* Ga2SbAs [Cm]: DFT-r2SCAN ΔE_mix vs. P63mc GaAs and P63mc GaSb 35.27 meV per atom